Relaxed structures from a DFT study of Fe on Zn's site at the perfect screw dislocation in ZnSe (F-43m)

They can include metastable forms and reference structures, such as a clean host or a free molecule. Learned potentials proposed many of the starting structures, and made any amorphous part.

The defect in the dipole's cell (FeSe288Zn287, net moment 4 μB), relaxed in r2SCAN:
576
Lattice="21.2817 -19.6264 2.0022 20.5827 19.6264 -2.0039 0 0 16.0278" pbc="T T T"
Zn 30.057 10.234 -0.954
Se 13.788 9.339 -0.82
Zn 13.805 6.884 -0.698
Se 27.722 9.468 -0.74
Zn 16.104 10.156 -0.658
Se 16.103 12.607 -0.66
Se 20.757 9.391 -0.568
Zn 23.063 10.237 -0.588
Zn 25.374 13.524 -0.624
Se 18.458 6.091 -0.525
Se 25.412 6.186 -0.54
Zn 20.76 6.938 -0.49
Se 23.062 12.691 -0.542
Zn 18.408 13.446 -0.538
Zn 25.417 3.744 -0.36
Se 18.39 15.896 -0.406
Zn 20.685 16.746 -0.364
Se 23.136 2.874 -0.276
Zn 18.481 3.639 -0.339
Se 20.604 19.194 -0.099
Se 20.955 -0.433 0.061
Se 27.823 -0.377 0.148
Zn 16.345 0.345 0.058
Zn 23.23 0.434 0.056
Se 14.083 -0.513 0.158
Zn 21.035 -2.881 0.327
Se 5.66 2.92 0.309
Se 25.706 -3.643 0.426
Zn 35.912 3.582 0.44
Zn 14.106 -2.932 0.539
Zn 28.035 -2.854 0.536
Se 33.61 2.724 0.65
Zn 7.93 3.798 0.584
Se 7.962 6.225 0.714
Se 30.399 -6.937 0.802
Zn 11.803 -6.17 0.91
Se 11.8 -3.733 0.936
Zn 31.242 6.938 0.908
Se 32.732 -3.732 1.028
Se 10.292 9.392 0.951
Se 31.227 9.393 1.012
Zn 32.736 -6.17 1.054
Zn 10.309 6.938 1.056
Se 9.467 -6.938 1.162
Zn 12.621 10.172 1.154
Se 12.677 2.724 1.314
Se 14.967 6.048 1.338
Se 28.895 6.225 1.252
Zn 26.549 10.275 1.284
Zn 14.936 13.42 1.334
Zn 7.102 -2.855 1.429
Zn 35.039 -2.932 1.426
Zn 28.862 3.798 1.381
Se 17.272 9.345 1.36
Se 24.236 9.44 1.41
Zn 19.581 10.186 1.429
Se 26.554 12.728 1.356
Se 4.774 -3.644 1.539
Zn 14.979 3.581 1.524
Se 21.938 6.135 1.522
Zn 17.276 6.889 1.457
Zn 24.236 6.989 1.465
Se 19.58 12.641 1.463
Zn 21.884 13.486 1.474
Se 21.864 15.939 1.618
Se 19.67 2.829 1.696
Se 26.592 2.921 1.656
Zn 21.96 3.687 1.706
Se 35.015 -0.513 1.806
Se 6.89 -0.378 1.817
Zn 37.277 0.344 1.908
Zn 2.297 0.435 1.909
Zn 19.789 0.388 2.038
Se 17.515 -0.475 2.084
Se 24.395 -0.395 2.093
Zn 12.788 0.286 2.066
Zn 26.651 0.499 2.101
Zn 8.994 0.633 2.247
Se 20.02 -16.795 2.271
Zn 22.309 -15.935 2.26
Zn 4.484 3.744 2.325
Se 22.287 -13.486 2.442
Se 22.213 -3.686 2.351
Zn 17.567 -2.92 2.364
Zn 24.516 -2.847 2.397
Se 37.122 2.778 2.389
Zn 17.627 -12.736 2.509
Zn 24.587 -12.635 2.503
Zn 19.931 -9.437 2.533
Se 19.93 -6.983 2.509
Zn 22.234 -6.14 2.496
Se 15.275 -3.764 2.534
Se 15.318 -13.578 2.628
Se 17.624 -10.281 2.604
Se 24.589 -10.185 2.56
Se 26.904 -6.898 2.612
Zn 15.284 -6.207 2.635
Se 29.238 -3.631 2.598
Se 9.14 3.006 2.612
Zn 26.901 -9.35 2.685
Se 31.711 -0.453 2.746
Zn 32.456 3.627 2.75
Zn 12.975 -9.455 2.81
Zn 29.233 -6.094 2.767
Se 12.968 -7.007 2.883
Se 32.409 6.087 2.864
Zn 10.65 -2.853 2.968
Zn 31.583 -2.852 3.003
Se 33.9 -7.007 3.087
Se 11.475 6.085 3.107
Zn 30.057 10.234 3.052
Zn 8.3 -6.095 3.204
Se 10.779 -0.454 3.224
Zn 11.523 3.626 3.221
Se 13.782 9.336 3.185
Zn 13.803 6.882 3.308
Zn 27.715 7.024 3.275
Se 27.722 9.467 3.266
Zn 16.095 10.153 3.346
Se 16.105 12.604 3.348
Se 36.208 -3.764 3.438
Se 8.306 -3.632 3.374
Se 30.073 3.007 3.36
Se 20.746 9.385 3.439
Zn 23.058 10.236 3.42
Zn 25.373 13.523 3.383
Se 18.457 6.087 3.48
Se 25.411 6.187 3.467
Zn 20.76 6.934 3.513
Se 23.061 12.69 3.465
Zn 18.41 13.442 3.47
Zn 38.5 -2.921 3.61
Zn 3.583 -2.847 3.576
Se 16.188 2.777 3.581
Zn 25.416 3.744 3.647
Se 18.392 15.893 3.602
Zn 20.686 16.746 3.643
Zn 29.927 0.633 3.726
Se 23.135 2.876 3.733
Zn 18.481 3.636 3.667
Se 38.447 -0.475 3.889
Se 3.462 -0.396 3.88
Zn 33.72 0.286 3.904
Zn 40.721 0.39 3.933
Zn 5.718 0.499 3.871
Se 20.604 19.194 3.908
Se 20.954 -0.432 4.068
Zn 16.345 0.343 4.064
Zn 23.229 0.436 4.064
Se 23.485 -16.75 4.242
Se 14.083 -0.514 4.166
Se 27.823 -0.377 4.155
Zn 18.831 -15.987 4.306
Zn 21.035 -2.88 4.334
Se 5.66 2.92 4.316
Se 18.74 -3.73 4.378
Se 25.706 -3.643 4.434
Zn 35.912 3.582 4.446
Se 18.808 -13.535 4.492
Se 25.761 -13.44 4.508
Zn 21.11 -12.686 4.456
Se 21.107 -10.233 4.532
Se 23.413 -6.935 4.512
Zn 18.757 -6.18 4.511
Zn 14.106 -2.933 4.546
Zn 28.035 -2.854 4.543
Zn 16.456 -9.47 4.622
Zn 23.413 -9.389 4.557
Se 16.453 -7.02 4.628
Zn 25.724 -6.102 4.592
Zn 7.93 3.798 4.591
Zn 14.155 -12.742 4.665
Zn 28.064 -12.602 4.699
Se 28.072 -10.159 4.709
Se 33.61 2.724 4.657
Se 7.962 6.225 4.721
Se 14.139 -10.287 4.785
Se 30.399 -6.938 4.809
Zn 30.406 -9.392 4.922
Zn 11.803 -6.171 4.917
Se 11.8 -3.733 4.943
Zn 31.242 6.938 4.915
Se 32.732 -3.733 5.035
Se 10.294 9.393 4.959
Se 31.227 9.393 5.019
Zn 32.736 -6.17 5.06
Zn 10.31 6.938 5.064
Se 9.467 -6.938 5.169
Zn 12.625 10.172 5.163
Se 12.675 2.722 5.321
Se 14.962 6.043 5.345
Se 28.895 6.226 5.258
Zn 26.549 10.276 5.289
Zn 14.935 13.42 5.34
Zn 7.103 -2.855 5.436
Zn 35.039 -2.932 5.433
Zn 28.862 3.798 5.388
Se 17.271 9.336 5.354
Se 24.237 9.442 5.415
Fe 19.577 10.192 5.445
Se 26.554 12.728 5.363
Se 4.774 -3.644 5.546
Zn 14.978 3.577 5.531
Se 21.936 6.143 5.533
Zn 17.269 6.883 5.461
Zn 24.236 6.992 5.471
Se 19.588 12.648 5.482
Zn 21.889 13.496 5.482
Se 21.867 15.947 5.627
Se 19.671 2.831 5.704
Se 26.592 2.921 5.663
Zn 21.959 3.694 5.715
Se 35.015 -0.513 5.813
Se 6.891 -0.378 5.824
Zn 37.277 0.345 5.914
Zn 2.297 0.436 5.916
Zn 19.789 0.391 6.045
Se 17.515 -0.474 6.091
Se 24.395 -0.395 6.1
Zn 12.788 0.285 6.074
Zn 26.651 0.499 6.109
Se 20.02 -16.795 6.278
Zn 22.309 -15.935 6.267
Zn 8.995 0.633 6.255
Zn 4.484 3.744 6.332
Se 22.287 -13.486 6.449
Se 22.213 -3.686 6.358
Zn 17.567 -2.919 6.371
Zn 24.516 -2.847 6.404
Se 37.121 2.779 6.396
Zn 17.627 -12.736 6.516
Zn 24.587 -12.635 6.51
Zn 19.931 -9.437 6.54
Se 19.93 -6.983 6.516
Zn 22.234 -6.14 6.503
Se 15.275 -3.763 6.541
Se 15.318 -13.577 6.635
Se 17.624 -10.281 6.611
Se 24.589 -10.185 6.567
Se 26.904 -6.898 6.619
Zn 15.284 -6.206 6.642
Se 29.238 -3.631 6.605
Se 9.141 3.007 6.619
Zn 26.901 -9.35 6.692
Zn 12.975 -9.455 6.817
Zn 29.233 -6.094 6.774
Se 31.711 -0.453 6.753
Zn 32.456 3.628 6.757
Se 12.968 -7.007 6.89
Se 32.409 6.087 6.871
Zn 10.65 -2.853 6.975
Zn 31.583 -2.852 7.01
Se 33.9 -7.007 7.094
Se 11.477 6.087 7.114
Zn 30.057 10.234 7.058
Zn 8.301 -6.094 7.211
Se 10.779 -0.454 7.232
Zn 11.524 3.628 7.228
Se 13.794 9.339 7.193
Zn 13.806 6.884 7.316
Zn 27.715 7.025 7.282
Se 27.722 9.468 7.272
Se 36.208 -3.764 7.444
Se 8.306 -3.631 7.381
Se 30.073 3.007 7.367
Zn 16.111 10.155 7.353
Zn 23.071 10.239 7.433
Se 16.106 12.606 7.352
Zn 25.377 13.526 7.391
Se 18.458 6.095 7.487
Se 25.412 6.187 7.474
Zn 20.76 6.946 7.525
Se 20.763 9.406 7.456
Se 23.067 12.694 7.473
Zn 18.408 13.456 7.477
Zn 38.499 -2.918 7.616
Zn 3.587 -2.844 7.583
Se 16.19 2.78 7.589
Se 18.39 15.904 7.61
Zn 29.928 0.633 7.733
Se 23.136 2.877 7.739
Zn 18.483 3.642 7.675
Zn 25.417 3.745 7.654
Zn 20.686 16.749 7.651
Se 38.447 -0.473 7.894
Se 3.464 -0.393 7.887
Zn 33.721 0.286 7.911
Zn 40.721 0.391 7.94
Zn 5.72 0.501 7.878
Se 20.605 19.197 7.915
Se 20.954 -0.432 8.075
Zn 16.346 0.346 8.072
Zn 23.229 0.437 8.071
Se 23.485 -16.75 8.249
Se 14.084 -0.512 8.173
Se 27.823 -0.377 8.162
Zn 18.831 -15.987 8.313
Zn 21.035 -2.88 8.341
Se 5.661 2.922 8.323
Se 18.74 -3.73 8.385
Se 25.706 -3.643 8.44
Se 18.808 -13.535 8.498
Se 25.761 -13.439 8.515
Zn 21.11 -12.686 8.463
Se 21.107 -10.233 8.539
Se 23.413 -6.935 8.519
Zn 18.757 -6.18 8.518
Zn 28.035 -2.854 8.55
Zn 35.912 3.583 8.453
Zn 16.456 -9.469 8.629
Zn 23.413 -9.389 8.564
Se 16.453 -7.019 8.635
Zn 25.724 -6.102 8.599
Zn 14.107 -2.932 8.553
Zn 7.931 3.799 8.598
Zn 14.155 -12.742 8.672
Zn 28.065 -12.602 8.706
Se 28.072 -10.158 8.716
Se 33.61 2.725 8.664
Se 7.963 6.226 8.728
Se 14.139 -10.287 8.792
Se 30.4 -6.937 8.816
Zn 30.407 -9.392 8.929
Zn 11.804 -6.17 8.924
Zn 31.243 6.938 8.922
Se 11.8 -3.733 8.95
Se 32.732 -3.733 9.041
Se 10.297 9.393 8.965
Se 31.227 9.393 9.026
Zn 32.736 -6.17 9.067
Zn 10.311 6.939 9.07
Se 9.467 -6.937 9.176
Zn 12.628 10.172 9.169
Se 12.678 2.725 9.328
Se 28.895 6.226 9.265
Zn 26.556 10.278 9.298
Zn 14.936 13.419 9.345
Zn 7.104 -2.853 9.443
Zn 35.039 -2.932 9.439
Zn 28.862 3.799 9.395
Se 14.969 6.05 9.353
Se 17.278 9.347 9.374
Se 24.246 9.442 9.427
Se 26.557 12.73 9.371
Zn 14.981 3.583 9.538
Se 21.937 6.144 9.538
Zn 17.278 6.891 9.47
Zn 24.239 6.992 9.478
Zn 19.586 10.191 9.457
Se 19.58 12.646 9.478
Zn 21.885 13.488 9.487
Se 4.776 -3.642 9.553
Se 21.864 15.942 9.633
Se 19.671 2.832 9.71
Se 26.593 2.921 9.67
Zn 21.959 3.694 9.72
Se 35.015 -0.512 9.82
Se 6.891 -0.376 9.831
Zn 37.277 0.346 9.921
Zn 2.298 0.437 9.923
Se 17.516 -0.473 10.098
Se 24.395 -0.395 10.107
Zn 12.79 0.287 10.081
Zn 19.789 0.391 10.052
Zn 26.651 0.499 10.115
Se 20.02 -16.795 10.284
Zn 22.309 -15.934 10.274
Zn 8.996 0.634 10.261
Zn 4.485 3.745 10.339
Se 22.213 -3.686 10.365
Zn 17.567 -2.918 10.378
Zn 24.516 -2.847 10.41
Se 37.121 2.78 10.403
Se 22.287 -13.485 10.456
Zn 17.627 -12.736 10.523
Zn 24.587 -12.635 10.517
Zn 19.931 -9.437 10.547
Se 19.93 -6.983 10.523
Zn 22.234 -6.14 10.51
Se 15.275 -3.763 10.548
Se 15.318 -13.577 10.642
Se 17.624 -10.281 10.618
Se 24.589 -10.185 10.574
Se 26.904 -6.898 10.626
Zn 15.284 -6.206 10.649
Se 29.238 -3.631 10.612
Se 9.142 3.008 10.626
Zn 26.901 -9.35 10.699
Zn 12.975 -9.454 10.824
Zn 29.234 -6.094 10.781
Se 31.711 -0.453 10.76
Zn 32.456 3.628 10.764
Se 12.968 -7.007 10.897
Se 32.409 6.087 10.878
Zn 10.651 -2.852 10.982
Zn 31.583 -2.852 11.017
Se 33.901 -7.007 11.1
Se 11.477 6.087 11.121
Zn 30.059 10.235 11.066
Zn 8.303 -6.093 11.218
Se 10.78 -0.452 11.239
Zn 11.524 3.628 11.236
Se 13.79 9.339 11.201
Zn 13.806 6.885 11.323
Zn 27.716 7.024 11.289
Se 27.725 9.468 11.281
Se 8.307 -3.63 11.388
Se 30.073 3.007 11.374
Zn 16.107 10.157 11.362
Zn 23.066 10.239 11.435
Se 16.104 12.607 11.361
Zn 25.375 13.525 11.397
Se 36.208 -3.764 11.451
Se 18.459 6.092 11.495
Se 25.412 6.187 11.481
Zn 20.761 6.941 11.532
Se 20.76 9.394 11.462
Se 23.064 12.692 11.479
Zn 18.407 13.448 11.482
Zn 38.498 -2.915 11.625
Zn 3.584 -2.846 11.59
Se 16.19 2.78 11.596
Se 18.39 15.898 11.615
Zn 29.928 0.633 11.74
Se 23.136 2.877 11.745
Zn 18.482 3.64 11.682
Zn 25.417 3.744 11.661
Zn 20.685 16.747 11.656
Se 38.447 -0.471 11.903
Se 3.463 -0.394 11.893
Zn 33.721 0.286 11.918
Zn 40.721 0.391 11.948
Zn 5.719 0.5 11.885
Se 20.605 19.195 11.922
Se 20.954 -0.432 12.082
Zn 16.346 0.345 12.079
Zn 23.229 0.436 12.077
Se 14.084 -0.512 12.18
Se 27.823 -0.377 12.169
Se 23.486 -16.749 12.256
Zn 18.831 -15.987 12.32
Zn 21.035 -2.88 12.348
Se 5.661 2.921 12.33
Se 18.74 -3.73 12.391
Se 25.706 -3.643 12.447
Se 18.808 -13.534 12.505
Se 25.762 -13.439 12.522
Zn 21.11 -12.685 12.47
Se 21.107 -10.233 12.546
Se 23.413 -6.935 12.526
Zn 18.757 -6.18 12.525
Zn 35.912 3.583 12.46
Zn 16.456 -9.469 12.636
Zn 23.413 -9.389 12.57
Se 16.453 -7.019 12.642
Zn 25.724 -6.102 12.606
Zn 14.107 -2.932 12.56
Zn 28.035 -2.854 12.557
Zn 7.93 3.799 12.605
Zn 14.155 -12.742 12.679
Zn 28.065 -12.602 12.713
Se 28.073 -10.158 12.722
Se 33.61 2.725 12.671
Se 7.963 6.226 12.734
Se 14.139 -10.287 12.799
Se 30.4 -6.937 12.823
Zn 30.408 -9.392 12.935
Zn 11.804 -6.17 12.931
Zn 31.243 6.938 12.929
Se 11.801 -3.732 12.957
Se 32.732 -3.733 13.049
Se 10.295 9.393 12.972
Se 31.228 9.393 13.034
Zn 32.736 -6.17 13.074
Zn 10.31 6.939 13.077
Se 9.468 -6.937 13.183
Zn 12.625 10.172 13.177
Se 12.678 2.725 13.335
Se 28.895 6.226 13.273
Zn 26.552 10.276 13.305
Zn 35.039 -2.932 13.446
Zn 28.862 3.798 13.402
Se 14.968 6.049 13.36
Se 17.274 9.346 13.382
Se 24.241 9.441 13.431
Se 26.555 12.728 13.377
Zn 14.934 13.42 13.354
Zn 7.103 -2.854 13.45
Zn 14.98 3.583 13.545
Se 21.938 6.139 13.545
Zn 17.277 6.89 13.478
Zn 24.238 6.991 13.485
Zn 19.58 10.191 13.457
Se 19.579 12.644 13.483
Zn 21.884 13.487 13.494
Se 4.774 -3.643 13.56
Se 21.864 15.94 13.639
Se 19.671 2.831 13.717
Se 26.593 2.921 13.677
Zn 21.96 3.691 13.728
Se 35.015 -0.513 13.826
Se 6.891 -0.377 13.838
Zn 37.276 0.346 13.929
Zn 2.297 0.436 13.93
Se 17.515 -0.474 14.105
Se 24.395 -0.396 14.113
Zn 12.789 0.287 14.088
Zn 19.789 0.39 14.059
Zn 26.651 0.499 14.122
Se 20.02 -16.794 14.292
Zn 22.309 -15.934 14.281
Zn 8.995 0.634 14.268
Zn 4.484 3.744 14.346
Se 22.214 -3.687 14.372
Zn 17.567 -2.919 14.385
Zn 24.516 -2.847 14.417
Se 37.121 2.78 14.41
Se 22.287 -13.485 14.463
Zn 17.627 -12.736 14.53
Zn 24.587 -12.635 14.524
Se 19.93 -6.983 14.53
Zn 22.234 -6.14 14.517
Se 15.318 -13.577 14.649
Se 17.624 -10.281 14.625
Se 24.589 -10.185 14.581
Zn 19.931 -9.437 14.553
Se 26.904 -6.898 14.633
Se 15.275 -3.763 14.555
Se 29.238 -3.631 14.619
Se 9.141 3.007 14.633
Zn 26.901 -9.35 14.705
Zn 15.284 -6.206 14.656
Zn 12.975 -9.455 14.831
Zn 29.234 -6.094 14.788
Se 31.711 -0.453 14.767
Zn 32.456 3.627 14.771
Se 12.968 -7.007 14.904
Se 32.41 6.087 14.885
Zn 10.651 -2.852 14.989
Zn 31.583 -2.852 15.024
Se 33.9 -7.007 15.108
Se 11.477 6.087 15.128
Zn 8.302 -6.094 15.225
Se 10.78 -0.453 15.246
Zn 11.524 3.628 15.242
Zn 27.715 7.024 15.297
Se 8.306 -3.631 15.395
Se 30.073 3.007 15.381
Se 36.207 -3.764 15.458
Zn 38.499 -2.918 15.631
Zn 3.583 -2.847 15.597
Se 16.189 2.779 15.603
Zn 29.928 0.633 15.747
Se 38.447 -0.473 15.909
Se 3.462 -0.395 15.9
Zn 33.721 0.286 15.925
Zn 5.718 0.499 15.892
Zn 40.721 0.39 15.954
Se 23.485 -16.75 16.263
Zn 18.831 -15.987 16.327
Se 18.74 -3.731 16.398
Se 18.808 -13.534 16.512
Se 25.761 -13.44 16.529
Zn 21.11 -12.686 16.477
Se 23.413 -6.935 16.533
Zn 18.757 -6.181 16.532
Se 21.107 -10.233 16.553
Zn 16.456 -9.47 16.643
Zn 23.414 -9.389 16.577
Se 16.453 -7.02 16.649
Zn 25.724 -6.102 16.613
Zn 14.155 -12.742 16.686
Zn 28.065 -12.602 16.72
Se 28.071 -10.159 16.729
Se 14.14 -10.288 16.806
Zn 30.406 -9.392 16.941
